## LaInS2 (R-3m), +3% biaxial strain in the (0001) plane, other dimensions held
TASK results
calculated band gap Eg: 2.77 eV

## Cu2KRb3Sb2 (Pm, no. 6), -1.2% axial strain in the [100] direction
HSE06 results
calculated band gap Eg: 1.76 eV

## BaSiS3 (C2/m, no. 12), using the BaSiSe3 cell parameters
EV93 results
calculated band gap Eg: 3.33 eV

## Pb3SnS4 (C2/m), C2/m order with 46% unlike pairs
AM05 results
calculated band gap Eg: 0.00 eV

## Ga2HgCu2S5 (Cm, no. 8), using the Cu2HgIn2S5 cell parameters
vdW-DF-C09 results
calculated band gap Eg: 0.00 eV

## TiW2S5Te (Cm, no. 8), (001) biaxial strain, ε = -1%
rev-vdW-DF2 results
calculated band gap Eg: 0.21 eV

## GaIn3Se4 (R3m, no. 160)
GW (G0W0 from r2SCAN) results
calculated band gap Eg: 1.37 eV

## Sc8AlInBi2N4 (Imm2), +3% biaxial strain in the (001) plane, other dimensions held
HSE06 results
calculated band gap Eg: 0.00 eV